Computed values

Q: What does PET-MAD-S 1.6+D3(BJ) (machine-learned potential) give for Bi substituting for Se (site 3 of 4) in Hf5S4Se4Te2 (space group Cm) (1 in 8)?
A: The energy of substitution is 3.18 eV.

Task: estimate the r2SCAN meta-GGA result for Al on the Ga site in cubic GaPtV₆ (space group Pm3̄, No. 200) (1 in 4).
Answer: energy of substitution 0.10 eV

Task: estimate the PET-OMat-S (machine-learned potential) result for Se substituting for Bi (8-fold site) in RuBi2O6 (space group C2/m) (1 in 8).
Answer: energy of substitution 1.74 eV

Q: What does DFT (PBEsol) give for As on the S site in tetragonal WCs₂SBr₅ (space group I4mm, No. 107) (1 in 4)?
A: The energy of substitution is 1.58 eV.

Q: What does DFT-LDA give for Cd on the Ag site in chalcopyrite AlAgS₂ (1 in 8) (remark: doubtful: it includes the strain energy of another functional's geometry)?
A: The energy of substitution is 1.01 eV.

Q: What does r²SCAN+SOC give for Ca substituting for Ba in BaNb4O6 (space group P4/mmm) (1 in 4) (remark: doubtful: it includes the strain energy of another functional's geometry)?
A: The energy of substitution is 1.00 eV.

Q: What does SOGGA give for Si on the Sb site (next to 4 Ga) in tetragonal GaInPSb (space group P4̄m2, No. 115) (1 in 8)?
A: The energy of substitution is 0.51 eV.

Task: estimate the rVV10 result for Se on the Te site (site 2 of 2) in triclinic BiTe₂Br₄ (space group P1̄, No. 2) (1 in 8).
Answer: energy of substitution 0.06 eV

Q: What does TM give for Bi on the P site in hexagonal WPdP₂ (space group P6₃/mmc, No. 194) (1 in 16) (remark: doubtful: it includes the strain energy of another functional's geometry)?
A: The energy of substitution is 2.37 eV.

Q: What does r2SCAN meta-GGA give for N on the O site (4-fold site) in orthorhombic Cu₂CaO₃ (space group Pmmn, No. 59) (1 in 24)?
A: The energy of substitution is 4.07 eV.

Task: estimate the DFT (PBEsol) result for Si substituting for Al (site 4 of 4) in Al2BP2As (space group P3m1) (1 in 16).
Answer: energy of substitution 0.92 eV

Q: What does r²SCAN+rVV10 give for Zn substituting for Ga (site 6 of 7) in Ga7P6As (space group R3m) (1 in 21)?
A: The energy of substitution is 0.90 eV.

Task: estimate the DFT (PBEsol) result for Zn on the Pd site in cubic Pd₁₂W (space group Im3̄, No. 204) (1 in 24).
Answer: energy of substitution -0.99 eV

Task: estimate the r2SCAN meta-GGA result for Ti on the Sn site (site 1 of 2) in rhombohedral SnS₂ (space group R3̄m, No. 166) (1 in 12) (remark: doubtful: it includes the strain energy of another functional's geometry).
Answer: energy of substitution -2.35 eV

Task: estimate the BEEF-vdW result for Sr on the Ba site in orthorhombic ZnPt₃Ba₂Si₄ (space group C222, No. 21) (1 in 6) (remark: doubtful: it includes the strain energy of another functional's geometry).
Answer: energy of substitution -0.27 eV

Task: estimate the TM result for Ta on the Bi site in rhombohedral Bi₂Se₃ (1 in 14) (remark: doubtful: it includes the strain energy of another functional's geometry).
Answer: energy of substitution 0.53 eV